Cu₂Mg₆La (P4/mmm, no. 123)
functional: r²SCAN
plasma frequency ωp: 5.52 eV
RMS Fermi velocity: 7.01 ×10⁵ m/s
product of resistivity and mean free path: 12.0 ×10⁻¹⁶ Ω m²
minimum plasma frequency: 4.63 eV
max. plasma freq.: 5.92 eV
ρλ product along the best axis: 10.6 ×10⁻¹⁶ Ω m²

CuY₂S₄ (P2₁/m, no. 11)
functional: r²SCAN
Y 4d orbital occupancy per atom: 1.8
Cu 3d orbital occupancy per atom: 9.6
occupied Cu 3d band centre relative to EF: -3.06 eV
S 3p orbital occupancy per atom: 4.7
occupied S 3p band centre relative to EF: -3.75 eV

Rh5AgGa4 (P4/mmm)
functional: r²SCAN
elastic stiffness constant C11: 294 GPa
elastic stiffness constant C12: 147 GPa
elastic stiffness constant C13: 144 GPa
elastic stiffness constant C33: 275 GPa
elastic stiffness constant C44: 86.9 GPa
elastic stiffness constant C66: 87.0 GPa

Cs₇NbS₆O₂₄ (R3̄, no. 148)
functional: r²SCAN
size of the S NMR quadrupolar coupling CQ: 10.2 MHz
frequency of the uppermost S NQR line: 5.12 MHz